Simulation summary

We ran r2SCAN+U+rVV10 on trigonal Br$_{9}$K$_{3}$LiMn$_{2}$ [No. 164] and found that its volume is 28.6 Å³/atom.

When hexagonal BaGa$_{2}$Pd$_{3}$ [No. 191] is calculated with r²SCAN, the volume is 19.3 Å³/atom.

When Mg6Pt2Ag [P-3m1] is calculated with r²SCAN, the volume is 17.6 Å³/atom.

We ran r2SCAN+U on trigonal Cl$_{6}$GaNaU [No. 163] and found that its volume is 30.3 Å³/atom.

When cubic MoNb$_{6}$Sn [No. 200] is calculated with r²SCAN, the volume is 18.1 Å³/atom.

We ran r²SCAN on Sr3CeTh2N6 [C2/m] and found that its volume is 17.9 Å³/atom.

We ran r²SCAN on Fe6NiGe6 [Immm] and found that its volume is 13.4 Å³/atom.

We ran r2SCAN+rVV10 on trigonal Br$_{18}$CsErTa$_{6}$ [No. 163] and found that its volume is 28.1 Å³/atom.

When rhombohedral Al$_{2}$GeNiO$_{6}$ [No. 146] is calculated with r2SCAN+U, the volume is 9.0 Å³/atom.

When orthorhombic Ag$_{2}$GeMnTe$_{4}$ [No. 31] is calculated with r2SCAN+rVV10, the volume is 30.7 Å³/atom.

We ran r²SCAN on tetragonal Ga$_{2}$GeS [No. 122] and found that its volume is 22.1 Å³/atom.

When monoclinic F$_{5}$MnNa$_{2}$ [No. 14] is calculated with r2SCAN+U, the volume is 12.8 Å³/atom.

We ran r2SCAN+rVV10 on Na3CePu3S8 [R-3m] and found that its volume is 24.8 Å³/atom.

We ran r²SCAN on LaCoIn4 [Pmma] and found that its volume is 22.8 Å³/atom.

We ran r²SCAN on rhombohedral AuS$_{2}$Ti [No. 166] and found that its volume is 18.9 Å³/atom.

We ran r²SCAN on triclinic Ag$_{9}$AuPd$_{2}$ [No. 2] and found that its volume is 16.8 Å³/atom.